alpha-manganese selenide (space group Fm-3m) by r2SCAN meta-GGA → ratio of bulk to shear moduli (K/G) 1.77, longitudinal sound velocity vL 4.77 km/s, speed of sound (transverse waves) 2.71 km/s, average elastic wave velocity vm 3.01 km/s, Debye temperature 331 K, minimum lattice thermal conductivity κ_min 0.77 W/m-K; vs experiment: Debye temperature 360 K (cubic)
AgPbPuO5 (space group C2/c) by r2SCAN+U → principal component of the electric field gradient at the silver site -12.3 ×10²¹ V/m², ηQ(Ag) 0.45, principal component of the electric field gradient at the lead site 14.3 ×10²¹ V/m², ηQ(Pb) 0.91
La3O3P (space group C2/m) by r2SCAN meta-GGA → n(La 5d) per atom summed over filled states 1.3, occupied La 5d band centre relative to the VBM -3.65 eV, n(La 4f) per atom summed over filled states 0.2, occupied La 4f band centre relative to the VBM -2.94 eV, n(P 3p) per atom summed over filled states 4.0, occupied P 3p band centre relative to the VBM -1.23 eV
RbSb (space group P212121) by r2SCAN+rVV10 → computed smallest direct gap including spin–orbit coupling (SOC) 0.81 eV; vs experiment: band gap 0.88 eV
YbZn2Sb2 (space group P-3m1) by r2SCAN+rVV10 → principal component of the electric field gradient at the zinc site 0.35 ×10²¹ V/m², ηQ(Zn) 0.00, modulus of the zinc nuclear quadrupole coupling e²Qq/h 1.04 MHz, highest ν_NQR(Zn) 0.311 MHz, principal component of the electric field gradient at the antimony site -4.32 ×10²¹ V/m², ηQ(Sb) 0.00
Ge2In3IrLa3 (space group P-62m) by r2SCAN meta-GGA → n(In 5s) per atom summed over filled states 1.1, band center ε_5s − EF of occupied In states -6.11 eV, n(In 5p) per atom summed over filled states 1.9, band center ε_5p − EF of occupied In states -3.14 eV, n(Ge 4s) per atom summed over filled states 1.3, band center ε_4s − EF of occupied Ge states -8.56 eV
Cu2La4Ni5 (space group P2/m) by r2SCAN meta-GGA → lightness (L*) 78, colour parameter a* 0.00, CIELAB b* 0.00, C*ab 1
Bi6La4Rh7 (space group Im-3m) by r2SCAN meta-GGA → interband contribution to ε2 at 0.5 eV 78, interband contribution to ε2 at 0.75 eV 51, interband contribution to ε2 at 1 eV 26, interband contribution to ε2 at 1.25 eV 27, interband contribution to ε2 at 1.5 eV 22, interband contribution to ε2 at 2 eV 15